Calculated properties

Compound, Method, Remark, Segregation energy referenced to the identical defect in bulk NiAl (negative values favor segregation) [eV]
diffusion of the pair of substitutional S and a vacancy on Ni sites along the Σ5 (210)[001] symmetric tilt grain boundary in CsCl-type NiAl, RPBE, not checked against measurements, -1.50